{"formula": "Br5N2P", "sg": "P1", "xc": "LDA", "remark": "doubtful", "average electron effective mass [m₀]": 1.38}
{"formula": "C10H8BrN3O2", "sg": "P21/m", "case": "-2% biaxial strain in the (001) plane", "xc": "GW (G0W0 from r²SCAN)", "computed direct gap Eg,dir [eV]": 4.802}
{"formula": "MgMnSe2", "sg": "P-4m2", "case": "+2% biaxial strain in the (001) plane, other dimensions held", "xc": "LDA", "orientationally averaged effective hole mass (harmonic average) [m₀]": 0.331, "largest local spin magnetic moment μ_spin [Bohr magnetons]": 4.163, "magnetocrystalline anisotropy energy (positive for an easy axis) [meV atom⁻¹]": 0.030, "MAE density (easy axis if positive) [MJ/m³]": 0.183, "orbital magnetic moment μL of the most magnetic species [Bohr magnetons]": 0.018}
{"formula": "BaO3Sr3", "sg": "Imm2", "case": "ε_biax = +0.5% in the (001) plane", "xc": "PBE0", "computed direct gap Eg,dir [eV]": 1.205}
{"formula": "AlGa5P2Sb4", "sg": "C2", "xc": "r2SCAN", "computed direct gap Eg,dir [eV]": 0.927}
{"formula": "Ba3SrTaNbO9", "sg": "P3m1", "case": "+2% biaxial strain in the (0001) plane", "xc": "HSE06", "lattice strain Δd/d0 of the (0001) planes [%]": -2.456}
{"formula": "CoGe2NiTi2", "sg": "Pmc21", "xc": "r2SCAN", "ΔEf [eV per atom]": -0.63}
{"formula": "MnSe4Sn", "sg": "P2/m", "case": "parallel spin alignment", "xc": "rVV10", "volume per atom [Å^3/atom]": 24.6}
{"formula": "Cs2O8Se2Sr", "sg": "R-3m", "xc": "PBEsol", "volume per atom [Å^3/atom]": 17.6}
{"formula": "Al5Ir2Ta", "sg": "I4/mmm", "xc": "TPSS", "computed band gap [eV]": 0.00}
{"formula": "B2O6PbSr", "sg": "R-3", "case": "ε_biax = +3% in the (0001) plane", "xc": "r2SCAN", "volume per atom [Å^3/atom]": 12.9}
{"formula": "InO3Si", "sg": "P-31m", "case": "uniaxially strained by -2% along [1-100]", "xc": "PBEsol", "computed direct gap Eg,dir [eV]": 2.100}
{"formula": "AgF2Na", "sg": "Pmma", "xc": "SevenNet-0 (machine-learned potential)", "remark": "without LO-TO splitting", "ω_max(Γ) [cm^-1]": 302}
{"formula": "HgCr2O4 (mercury chromite)", "sg": "I41/amd", "case": "ε_biax = -1% in the (100) plane", "xc": "LDA", "net spin moment [μB/atom]": 0.00}
{"formula": "La3N2Pb", "sg": "I4/mmm", "case": "lattice parameters set to La3SnN2 values", "xc": "PBEsol", "density of states within about 0.2 eV of the Fermi energy [states/eV per atom]": 0.592}
{"formula": "BaMgAl3", "sg": "I-4m2", "xc": "SevenNet-0 (machine-learned potential)", "lowest zone-center optical phonon frequency (negative if imaginary) [cm^-1]": 75.52}
{"formula": "AgNa2Se4V", "sg": "I-42m", "case": "lattice parameters set to KNa2VSe4 values", "xc": "N12-SX", "computed band gap [eV]": 1.23}
{"formula": "O8ScTa2Y", "sg": "I-4", "case": "lattice parameters set to YLuTa2O8 values", "xc": "r2SCAN", "average electron effective mass [m₀]": 2.70}
{"formula": "Ag6Al2IrNi3", "sg": "P3m1", "xc": "r²SCAN+rVV10", "density of states within about 0.4 eV of the Fermi energy [states/eV per atom]": 0.553}
{"formula": "ZrRuSb", "sg": "P31m", "xc": "AM05", "density of states within about 0.2 eV of the Fermi energy [states/eV per atom]": 0.503}
{"formula": "C16H24B2P2", "sg": "P-1", "case": "at 0.5 GPa", "xc": "mBEEF", "computed band gap [eV]": 4.27}
{"formula": "Mn2Sc", "sg": "Fd-3m", "xc": "PBEsol+SOC", "remark": "doubtful", "largest local spin magnetic moment μ_spin [Bohr magnetons]": 0.188}
{"formula": "CrMn2Pt", "sg": "Fm-3m", "case": "lattice parameters set to CrMn2Co values", "xc": "WC", "remark": "doubtful", "net spin moment [μB/atom]": 1.34}
{"formula": "monoclinic Co2NiSe4", "xc": "BEEF-vdW", "volume per atom [Å^3/atom]": 16.9}